Task: estimate the HSE result for Sn2Pb2SeSTe2 [P2/m] (remark: doubtful: it includes the strain energy of another functional's geometry).
Answer: energy relative to the composition-weighted average of PbSnSeTe and PbSnSTe in their P2/m forms 5.716 meV per atom